Simulation summary

| formula | symmetry | theory | mean distance from the Ag site to its 12 nearest neighbours [Å] |
|---|---|---|---|
| AgAu3S2 | C2/m, No. 12 | PBE | 3.300 |
| LiAgGa2 | P2/m, No. 10 | r2SCAN | 2.843 |
| CoAg2Cu | P2/m, No. 10 | PBEsol | 2.701 |